Sn₂O₃ [C2/m, no. 12], isolated sheet, 1 layer by r2SCAN+D3(BJ)-ATM -> ionization potential (IP) 5.62 eV
Rh₉TaSc₂ [P4/mmm, no. 123], neutral Rh monovacancy (VRh) (site 1 of 4), 48-atom cell by r²SCAN -> near-Fermi-level density of states (DOS, window half-width ≈ 0.4 eV) 0.854 states/eV per atom
fluorite-type Sn₂Pt [Fm-3m, no. 225], W substituting for Pt (WPt), 1 in 8 by r2SCAN+SOC -> near-Fermi-level density of states (DOS, window half-width ≈ 0.4 eV) 0.383 states/eV per atom
UCu2P2 [P-3m1], (11-20) surface, 3.8 Å film by LDA -> magnetic moment 0.40 μ_B/atom
TiAuAl2 [P4/mmm] by PBEsol -> ΔHf -0.55 eV/atom
PbSnSSe [Cm], neutral Se vacancy (site 2 of 2), 36-atom cell, from the pure elements by PBEsol (remark: doubtful) -> E_form 2.13 eV
ordered HfS₀.₅Te₁.₅ [P-3m1, no. 164] by MACE-MPA-0+D3(BJ) (machine-learned potential) -> compression modulus 27 GPa
Zn₄Pt₂La₃ [C2/m, no. 12], neutral O at an interstitial site (Oᵢ), 27-atom cell by vdW-DF-cx -> near-Fermi-level density of states (DOS, window half-width ≈ 0.4 eV) 0.648 states/eV per atom
HfY₂N₃ [I4/mmm, no. 139] by r²SCAN -> cell parameter a 3.371 Å, unit cell dimension c 14.23 Å
Nb₃PS₆ [P2₁/m, no. 11] by r²SCAN -> mean atomic volume 18.6 A^3/atom
Al₂Ga₃N₂As₃(11-20) [R3m, no. 160], 3.7 Å film by HSE03 (remark: doubtful: it includes the strain energy of another functional's geometry) -> surface energy 0.07 J m-2
ZrSr₂O₄ [Pbam, no. 55], P substituting for O (PO) (5-fold site), 1 in 16 by HSE06 -> cell parameter a 6.070 Å, unit-cell edge length b 10.87 Å, unit cell dimension c 3.373 Å, average distance from the dopant site to its nearest neighbor 2.576 Å, relative change in volume per atom 6.598 %